{"formula": "CsNa2P", "sg": "Pmmn", "case": "temperature: 300, mass of: Cs, mass: 23.0", "xc": "Boltzmann equation in r2SCAN, with Cs's mass set to 23", "off-diagonal share of the phonon thermal conductivity at 300 K from r2SCAN Boltzmann transport with one atomic species assigned a different mass [%]": 14.19, "Γ_4ph/Γ_total of heat-carrying phonons at 300 K (r2SCAN, BTE, mass of one element changed) [%]": 9.9, "κ-weighted median phonon MFP at 300 K with mass substitution on one element (Boltzmann transport, r2SCAN meta-GGA) [nm]": 8.8, "r2SCAN phonon thermal conductivity in the a direction at 300 K from Boltzmann transport theory with one element's mass artificially altered [W m⁻¹ K⁻¹]": 2.10, "phonon thermal conductivity along the b axis at T = 300 K from r²SCAN Boltzmann transport calculations with the mass of one atomic species modified [W m⁻¹ K⁻¹]": 1.28, "r²SCAN Boltzmann transport lattice thermal conductivity κ_lat along c at 300 K with an artificial mass for one element [W m⁻¹ K⁻¹]": 0.84}
{"formula": "chalcopyrite MgSnAs2", "sg": "I-42d", "case": "temperature: 300, mass of: Mg, mass: 112.4", "xc": "Boltzmann equation in r2SCAN, with Mg's mass set to 112.4", "off-diagonal share of the phonon thermal conductivity at 300 K from r2SCAN Boltzmann transport with one atomic species assigned a different mass [%]": 1.10, "Γ_4ph/Γ_total of heat-carrying phonons at 300 K (r2SCAN, BTE, mass of one element changed) [%]": 11.7, "κ-weighted median phonon MFP at 300 K with mass substitution on one element (Boltzmann transport, r2SCAN meta-GGA) [nm]": 261.3, "r2SCAN phonon thermal conductivity in the a direction at 300 K from Boltzmann transport theory with one element's mass artificially altered [W m⁻¹ K⁻¹]": 12.03, "phonon thermal conductivity along the b axis at T = 300 K from r²SCAN Boltzmann transport calculations with the mass of one atomic species modified [W m⁻¹ K⁻¹]": 12.03, "r²SCAN Boltzmann transport lattice thermal conductivity κ_lat along c at 300 K with an artificial mass for one element [W m⁻¹ K⁻¹]": 12.99}
{"formula": "K2Zn3SiAs4", "sg": "C222", "case": "temperature: 300, mass of: K, mass: 5.4", "xc": "Boltzmann equation in r2SCAN, with K's mass set to 5.4", "off-diagonal share of the phonon thermal conductivity at 300 K from r2SCAN Boltzmann transport with one atomic species assigned a different mass [%]": 10.79, "Γ_4ph/Γ_total of heat-carrying phonons at 300 K (r2SCAN, BTE, mass of one element changed) [%]": 8.5, "κ-weighted median phonon MFP at 300 K with mass substitution on one element (Boltzmann transport, r2SCAN meta-GGA) [nm]": 13.1, "r2SCAN phonon thermal conductivity in the a direction at 300 K from Boltzmann transport theory with one element's mass artificially altered [W m⁻¹ K⁻¹]": 2.58, "phonon thermal conductivity along the b axis at T = 300 K from r²SCAN Boltzmann transport calculations with the mass of one atomic species modified [W m⁻¹ K⁻¹]": 0.81, "r²SCAN Boltzmann transport lattice thermal conductivity κ_lat along c at 300 K with an artificial mass for one element [W m⁻¹ K⁻¹]": 2.61}
{"formula": "ZnSnAsP", "sg": "I212121", "case": "temperature: 300, mass of: Zn, mass: 24.3", "xc": "Boltzmann equation in r2SCAN+rVV10, with Zn's mass set to 24.3", "off-diagonal share of the phonon thermal conductivity at 300 K from r2SCAN Boltzmann transport with one atomic species assigned a different mass [%]": 0.42, "Γ_4ph/Γ_total of heat-carrying phonons at 300 K (r2SCAN, BTE, mass of one element changed) [%]": 8.1, "κ-weighted median phonon MFP at 300 K with mass substitution on one element (Boltzmann transport, r2SCAN meta-GGA) [nm]": 290.8, "r2SCAN phonon thermal conductivity in the a direction at 300 K from Boltzmann transport theory with one element's mass artificially altered [W m⁻¹ K⁻¹]": 18.27, "phonon thermal conductivity along the b axis at T = 300 K from r²SCAN Boltzmann transport calculations with the mass of one atomic species modified [W m⁻¹ K⁻¹]": 18.95, "r²SCAN Boltzmann transport lattice thermal conductivity κ_lat along c at 300 K with an artificial mass for one element [W m⁻¹ K⁻¹]": 16.91}